Calculated properties

## LuNi₂Si₂ [I4/mmm], single-crystalline, (100) top surface, I ∥ [010], specularity parameter p = 0 at all surfaces
r2SCAN + a Boltzmann size-effect model results
remark: not checked against measurements; its bulk resistivity comes from a calculation that missed its lab check
electrical resistivity at T = 295 K for a square cross-section interconnect line with 5 nm width: 47.2 uOhm cm
electrical resistivity at T = 295 K for a square cross-section interconnect line with 10 nm width: 33.6 uOhm cm
electrical resistivity at T = 295 K for a square cross-section interconnect line with 20 nm width: 26.8 uOhm cm

## α′-Ag₃In, orientation-averaged, single crystal, diffuse surface scattering (p = 0)
RPBE + a Boltzmann size-effect model results
remark: not checked against measurements; its bulk resistivity comes from a calculation that missed its lab check
electrical resistivity at T = 295 K for a square cross-section interconnect line with 5 nm width: 26.0 uOhm cm
electrical resistivity at T = 295 K for a square cross-section interconnect line with 10 nm width: 16.4 uOhm cm
electrical resistivity at T = 295 K for a square cross-section interconnect line with 20 nm width: 11.5 uOhm cm
electrical resistivity at T = 295 K for a square cross-section interconnect line with 50 nm width: 8.58 uOhm cm

## ScCu₂Si₂ [I4/mmm], monocrystalline with (111) top facet, current flow in the plane of that facet and normal to [1-10], zero surface specularity
r2SCAN + a Boltzmann size-effect model results
remark: not checked against measurements; its bulk resistivity comes from a calculation that missed its lab check
electrical resistivity at T = 295 K for a square cross-section interconnect line with 5 nm width: 46.2 uOhm cm
electrical resistivity at T = 295 K for a square cross-section interconnect line with 10 nm width: 28.5 uOhm cm
electrical resistivity at T = 295 K for a square cross-section interconnect line with 20 nm width: 19.3 uOhm cm

## ZrIr [Cmcm], monocrystalline with (110) top facet, current flow in the plane of that facet and normal to [001], zero surface specularity
r2SCAN + a Boltzmann size-effect model results
remark: not checked against measurements; its bulk resistivity comes from a calculation that missed its lab check
electrical resistivity at T = 295 K for a square cross-section interconnect line with 5 nm width: 155 uOhm cm
electrical resistivity at T = 295 K for a square cross-section interconnect line with 10 nm width: 98.6 uOhm cm
electrical resistivity at T = 295 K for a square cross-section interconnect line with 20 nm width: 69.5 uOhm cm

## Li₂IrIn [F-43m], orientation-averaged, single crystal, diffuse surface scattering (p = 0)
r2SCAN + a Boltzmann size-effect model results
remark: not checked against measurements; its bulk resistivity comes from a calculation that missed its lab check
electrical resistivity at T = 295 K for a square cross-section interconnect line with 5 nm width: 29.9 uOhm cm
electrical resistivity at T = 295 K for a square cross-section interconnect line with 10 nm width: 18.7 uOhm cm
electrical resistivity at T = 295 K for a square cross-section interconnect line with 20 nm width: 13.0 uOhm cm
electrical resistivity at T = 295 K for a square cross-section interconnect line with 50 nm width: 9.63 uOhm cm

## Al4Ca [I4/mmm], (110) top surface, current in that plane and perpendicular to [1-10], single crystal with fully diffuse surfaces
r2SCAN + a Boltzmann size-effect model results
remark: not checked against measurements; its bulk resistivity comes from a calculation that missed its lab check
electrical resistivity at T = 295 K for a square cross-section interconnect line with 5 nm width: 147 uOhm cm
electrical resistivity at T = 295 K for a square cross-section interconnect line with 10 nm width: 96.7 uOhm cm
electrical resistivity at T = 295 K for a square cross-section interconnect line with 20 nm width: 71.4 uOhm cm

## C49 hafnium disilicide [Cmcm], single-crystalline, (100) top surface, I ∥ [001], specularity parameter p = 0 at all surfaces
r2SCAN + a Boltzmann size-effect model results
remark: not checked against measurements; its bulk resistivity comes from a calculation that missed its lab check
electrical resistivity at T = 295 K for a square cross-section interconnect line with 5 nm width: 39.9 uOhm cm
electrical resistivity at T = 295 K for a square cross-section interconnect line with 10 nm width: 25.9 uOhm cm
electrical resistivity at T = 295 K for a square cross-section interconnect line with 20 nm width: 18.6 uOhm cm

## D022 TaNi₃ [I4/mmm], monocrystalline with (100) top facet, current flow in the plane of that facet and normal to [010], zero surface specularity
r2SCAN + a Boltzmann size-effect model results
remark: not checked against measurements; its bulk resistivity comes from a calculation that missed its lab check
electrical resistivity at T = 295 K for a square cross-section interconnect line with 5 nm width: 45.2 uOhm cm
electrical resistivity at T = 295 K for a square cross-section interconnect line with 10 nm width: 28.0 uOhm cm
electrical resistivity at T = 295 K for a square cross-section interconnect line with 20 nm width: 19.3 uOhm cm

## L12 ScGa₃, orientation-averaged, single crystal, diffuse surface scattering (p = 0)
RPBE + a Boltzmann size-effect model results
remark: not checked against measurements; its bulk resistivity comes from a calculation that missed its lab check
electrical resistivity at T = 295 K for a square cross-section interconnect line with 5 nm width: 32.3 uOhm cm
electrical resistivity at T = 295 K for a square cross-section interconnect line with 10 nm width: 23.1 uOhm cm
electrical resistivity at T = 295 K for a square cross-section interconnect line with 20 nm width: 18.4 uOhm cm
electrical resistivity at T = 295 K for a square cross-section interconnect line with 50 nm width: 15.7 uOhm cm

## LuPdIn [P-62m], monocrystalline with (10-10) top facet, current flow in the plane of that facet and normal to [0001], zero surface specularity
r2SCAN + a Boltzmann size-effect model results
remark: not checked against measurements; its bulk resistivity comes from a calculation that missed its lab check; the phonons aren't converged
electrical resistivity at T = 295 K for a square cross-section interconnect line with 5 nm width: 93.1 uOhm cm
electrical resistivity at T = 295 K for a square cross-section interconnect line with 10 nm width: 74.6 uOhm cm
electrical resistivity at T = 295 K for a square cross-section interconnect line with 20 nm width: 65.1 uOhm cm

## CsCl-type rhodium aluminide, orientation-averaged, single crystal, diffuse surface scattering (p = 0)
r2SCAN with spin–orbit coupling + a Boltzmann size-effect model results
remark: not checked against measurements; its bulk resistivity comes from a calculation that missed its lab check
electrical resistivity at T = 295 K for a square cross-section interconnect line with 5 nm width: 39.3 uOhm cm
electrical resistivity at T = 295 K for a square cross-section interconnect line with 10 nm width: 22.6 uOhm cm
electrical resistivity at T = 295 K for a square cross-section interconnect line with 20 nm width: 13.9 uOhm cm
electrical resistivity at T = 295 K for a square cross-section interconnect line with 50 nm width: 8.26 uOhm cm

## FeSi-type PdAl, monocrystalline with (111) top facet, current flow in the plane of that facet and normal to [10-1], zero surface specularity
r2SCAN + a Boltzmann size-effect model results
remark: not checked against measurements; its bulk resistivity comes from a calculation that missed its lab check; leaves out conduction by topological surface states
electrical resistivity at T = 295 K for a square cross-section interconnect line with 5 nm width: 48.2 uOhm cm
electrical resistivity at T = 295 K for a square cross-section interconnect line with 10 nm width: 30.6 uOhm cm
electrical resistivity at T = 295 K for a square cross-section interconnect line with 20 nm width: 21.6 uOhm cm

## ruthenium metal (Ru), monocrystalline with (10-11) top facet, current flow in the plane of that facet and normal to [-12-10], zero surface specularity
r2SCAN + a Boltzmann size-effect model results
remark: not checked against measurements
electrical resistivity at T = 295 K for a square cross-section interconnect line with 5 nm width: 14.1 uOhm cm
electrical resistivity at T = 295 K for a square cross-section interconnect line with 10 nm width: 9.95 uOhm cm
electrical resistivity at T = 295 K for a square cross-section interconnect line with 20 nm width: 7.85 uOhm cm

## S phase (Al₂CuMg), orientation-averaged, single crystal, diffuse surface scattering (p = 0)
r2SCAN + a Boltzmann size-effect model results
remark: not checked against measurements; its bulk resistivity comes from a calculation that missed its lab check
electrical resistivity at T = 295 K for a square cross-section interconnect line with 5 nm width: 32.1 uOhm cm
electrical resistivity at T = 295 K for a square cross-section interconnect line with 10 nm width: 19.4 uOhm cm
electrical resistivity at T = 295 K for a square cross-section interconnect line with 20 nm width: 12.8 uOhm cm
electrical resistivity at T = 295 K for a square cross-section interconnect line with 50 nm width: 8.89 uOhm cm

## Zr4Al3 [P6/mmm], (10-10) top surface, current in that plane and perpendicular to [0001], single crystal with fully diffuse surfaces
r2SCAN + a Boltzmann size-effect model results
remark: not checked against measurements; its bulk resistivity comes from a calculation that missed its lab check
electrical resistivity at T = 295 K for a square cross-section interconnect line with 5 nm width: 67.6 uOhm cm
electrical resistivity at T = 295 K for a square cross-section interconnect line with 10 nm width: 48.5 uOhm cm
electrical resistivity at T = 295 K for a square cross-section interconnect line with 20 nm width: 38.7 uOhm cm

## fluorite-type PtGa₂ [Fm-3m], orientation-averaged, single crystal, diffuse surface scattering (p = 0)
r2SCAN with spin–orbit coupling + a Boltzmann size-effect model results
remark: not checked against measurements; its bulk resistivity comes from a calculation that missed its lab check; the phonons aren't converged
electrical resistivity at T = 295 K for a square cross-section interconnect line with 5 nm width: 27.9 uOhm cm
electrical resistivity at T = 295 K for a square cross-section interconnect line with 10 nm width: 19.5 uOhm cm
electrical resistivity at T = 295 K for a square cross-section interconnect line with 20 nm width: 15.4 uOhm cm
electrical resistivity at T = 295 K for a square cross-section interconnect line with 50 nm width: 13.0 uOhm cm

## CaAg [Cmcm], single-crystalline, (100) top surface, I ∥ [001], specularity parameter p = 0 at all surfaces
r2SCAN + a Boltzmann size-effect model results
remark: not checked against measurements; its bulk resistivity comes from a calculation that missed its lab check
electrical resistivity at T = 295 K for a square cross-section interconnect line with 5 nm width: 21.1 uOhm cm
electrical resistivity at T = 295 K for a square cross-section interconnect line with 10 nm width: 14.6 uOhm cm
electrical resistivity at T = 295 K for a square cross-section interconnect line with 20 nm width: 11.1 uOhm cm

## B2 RuGa, orientation-averaged, single crystal, diffuse surface scattering (p = 0)
r2SCAN + a Boltzmann size-effect model results
remark: not checked against measurements; its bulk resistivity comes from a calculation that missed its lab check
electrical resistivity at T = 295 K for a square cross-section interconnect line with 5 nm width: 21.9 uOhm cm
electrical resistivity at T = 295 K for a square cross-section interconnect line with 10 nm width: 15.9 uOhm cm
electrical resistivity at T = 295 K for a square cross-section interconnect line with 20 nm width: 12.9 uOhm cm
electrical resistivity at T = 295 K for a square cross-section interconnect line with 50 nm width: 11.3 uOhm cm

## B2 AuZn [Pm-3m], (001) top surface, current in that plane and perpendicular to [100], single crystal with fully diffuse surfaces
r2SCAN + a Boltzmann size-effect model results
remark: not checked against measurements; its bulk resistivity comes from a calculation that missed its lab check; the phonons aren't converged; the lattice has imaginary phonons at 295 K in one or more functionals
electrical resistivity at T = 295 K for a square cross-section interconnect line with 5 nm width: 28.5 uOhm cm
electrical resistivity at T = 295 K for a square cross-section interconnect line with 10 nm width: 19.9 uOhm cm
electrical resistivity at T = 295 K for a square cross-section interconnect line with 20 nm width: 15.2 uOhm cm

## L10 PdCd, single-crystalline, (001) top surface, I ∥ [100], specularity parameter p = 0 at all surfaces
r2SCAN + a Boltzmann size-effect model results
remark: not checked against measurements; its bulk resistivity comes from a calculation that missed its lab check
electrical resistivity at T = 295 K for a square cross-section interconnect line with 5 nm width: 45.9 uOhm cm
electrical resistivity at T = 295 K for a square cross-section interconnect line with 10 nm width: 25.4 uOhm cm
electrical resistivity at T = 295 K for a square cross-section interconnect line with 20 nm width: 14.8 uOhm cm

## SrNi₃Ge₂ [P6₃/mmc], orientation-averaged, single crystal, diffuse surface scattering (p = 0)
PBEsol + a Boltzmann size-effect model results
remark: not checked against measurements; its bulk resistivity comes from a calculation that missed its lab check
electrical resistivity at T = 295 K for a square cross-section interconnect line with 5 nm width: 157 uOhm cm
electrical resistivity at T = 295 K for a square cross-section interconnect line with 10 nm width: 108 uOhm cm
electrical resistivity at T = 295 K for a square cross-section interconnect line with 20 nm width: 82.7 uOhm cm
electrical resistivity at T = 295 K for a square cross-section interconnect line with 50 nm width: 68.0 uOhm cm

## body-centered cubic vanadium, monocrystalline with (111) top facet, current flow in the plane of that facet and normal to [10-1], zero surface specularity
r2SCAN + a Boltzmann size-effect model results
remark: not checked against measurements; the mean free path is too short for Boltzmann transport to be reliable
electrical resistivity at T = 295 K for a square cross-section interconnect line with 5 nm width: 35.9 uOhm cm
electrical resistivity at T = 295 K for a square cross-section interconnect line with 10 nm width: 32.5 uOhm cm
electrical resistivity at T = 295 K for a square cross-section interconnect line with 20 nm width: 31.0 uOhm cm

## CuBe2 [Fd-3m], averaged over orientations, single crystal with fully diffuse surfaces
r2SCAN + a Boltzmann size-effect model results
remark: not checked against measurements; its bulk resistivity comes from a calculation that missed its lab check
electrical resistivity at T = 295 K for a square cross-section interconnect line with 5 nm width: 30.1 uOhm cm
electrical resistivity at T = 295 K for a square cross-section interconnect line with 10 nm width: 17.6 uOhm cm
electrical resistivity at T = 295 K for a square cross-section interconnect line with 20 nm width: 11.1 uOhm cm
electrical resistivity at T = 295 K for a square cross-section interconnect line with 50 nm width: 7.17 uOhm cm

## LiPtGa2 [Fm-3m], (001) top surface, current along [110], single crystal with fully diffuse surfaces
r2SCAN + a Boltzmann size-effect model results
remark: not checked against measurements; its bulk resistivity comes from a calculation that missed its lab check
electrical resistivity at T = 295 K for a square cross-section interconnect line with 5 nm width: 33.9 uOhm cm
electrical resistivity at T = 295 K for a square cross-section interconnect line with 10 nm width: 21.7 uOhm cm
electrical resistivity at T = 295 K for a square cross-section interconnect line with 20 nm width: 15.8 uOhm cm

## dizirconium silicide (Zr₂Si) [I4/mcm], orientation-averaged, single crystal, diffuse surface scattering (p = 0)
RPBE + a Boltzmann size-effect model results
remark: not checked against measurements; its bulk resistivity comes from a calculation that missed its lab check
electrical resistivity at T = 295 K for a square cross-section interconnect line with 5 nm width: 72.4 uOhm cm
electrical resistivity at T = 295 K for a square cross-section interconnect line with 10 nm width: 49.2 uOhm cm
electrical resistivity at T = 295 K for a square cross-section interconnect line with 20 nm width: 37.5 uOhm cm
electrical resistivity at T = 295 K for a square cross-section interconnect line with 50 nm width: 30.8 uOhm cm

## Li₂AgAl [F-43m], orientation-averaged, single crystal, diffuse surface scattering (p = 0)
RPBE + a Boltzmann size-effect model results
remark: not checked against measurements; its bulk resistivity comes from a calculation that missed its lab check
electrical resistivity at T = 295 K for a square cross-section interconnect line with 5 nm width: 25.2 uOhm cm
electrical resistivity at T = 295 K for a square cross-section interconnect line with 10 nm width: 16.2 uOhm cm
electrical resistivity at T = 295 K for a square cross-section interconnect line with 20 nm width: 11.6 uOhm cm
electrical resistivity at T = 295 K for a square cross-section interconnect line with 50 nm width: 8.97 uOhm cm

## CaCu₄In [F-43m], monocrystalline with (001) top facet, current flow in the plane of that facet and normal to [110], zero surface specularity
r2SCAN + a Boltzmann size-effect model results
remark: not checked against measurements; its bulk resistivity comes from a calculation that missed its lab check
electrical resistivity at T = 295 K for a square cross-section interconnect line with 5 nm width: 37.2 uOhm cm
electrical resistivity at T = 295 K for a square cross-section interconnect line with 10 nm width: 25.6 uOhm cm
electrical resistivity at T = 295 K for a square cross-section interconnect line with 20 nm width: 19.8 uOhm cm

## LiIr [P-6m2], (10-10) top surface, current in that plane and perpendicular to [-12-10], single crystal with fully diffuse surfaces
r2SCAN + a Boltzmann size-effect model results
remark: not checked against measurements; its bulk resistivity comes from a calculation that missed its lab check
electrical resistivity at T = 295 K for a square cross-section interconnect line with 5 nm width: 5040 uOhm cm
electrical resistivity at T = 295 K for a square cross-section interconnect line with 10 nm width: 3040 uOhm cm
electrical resistivity at T = 295 K for a square cross-section interconnect line with 20 nm width: 2070 uOhm cm

## Li₂PtIn [F-43m], orientation-averaged, single crystal, diffuse surface scattering (p = 0)
r2SCAN with spin–orbit coupling + a Boltzmann size-effect model results
remark: not checked against measurements; its bulk resistivity comes from a calculation that missed its lab check
electrical resistivity at T = 295 K for a square cross-section interconnect line with 5 nm width: 28.1 uOhm cm
electrical resistivity at T = 295 K for a square cross-section interconnect line with 10 nm width: 18.6 uOhm cm
electrical resistivity at T = 295 K for a square cross-section interconnect line with 20 nm width: 13.9 uOhm cm
electrical resistivity at T = 295 K for a square cross-section interconnect line with 50 nm width: 11.1 uOhm cm

## Cu3Au-type PtCu₃, orientation-averaged, single crystal, diffuse surface scattering (p = 0)
RPBE + a Boltzmann size-effect model results
remark: not checked against measurements; its bulk resistivity comes from a calculation that missed its lab check
electrical resistivity at T = 295 K for a square cross-section interconnect line with 5 nm width: 22.3 uOhm cm
electrical resistivity at T = 295 K for a square cross-section interconnect line with 10 nm width: 13.0 uOhm cm
electrical resistivity at T = 295 K for a square cross-section interconnect line with 20 nm width: 8.27 uOhm cm
electrical resistivity at T = 295 K for a square cross-section interconnect line with 50 nm width: 5.35 uOhm cm

## ScRh₃ [Pm-3m], orientation-averaged, single crystal, diffuse surface scattering (p = 0)
PBEsol + a Boltzmann size-effect model results
remark: not checked against measurements; its bulk resistivity comes from a calculation that missed its lab check
electrical resistivity at T = 295 K for a square cross-section interconnect line with 5 nm width: 28.3 uOhm cm
electrical resistivity at T = 295 K for a square cross-section interconnect line with 10 nm width: 21.0 uOhm cm
electrical resistivity at T = 295 K for a square cross-section interconnect line with 20 nm width: 17.3 uOhm cm
electrical resistivity at T = 295 K for a square cross-section interconnect line with 50 nm width: 15.1 uOhm cm

## ScNi [Pm-3m], single-crystalline, (001) top surface, I ∥ [100], specularity parameter p = 0 at all surfaces
r2SCAN + a Boltzmann size-effect model results
remark: not checked against measurements; its bulk resistivity comes from a calculation that missed its lab check
electrical resistivity at T = 295 K for a square cross-section interconnect line with 5 nm width: 16.2 uOhm cm
electrical resistivity at T = 295 K for a square cross-section interconnect line with 10 nm width: 12.4 uOhm cm
electrical resistivity at T = 295 K for a square cross-section interconnect line with 20 nm width: 10.3 uOhm cm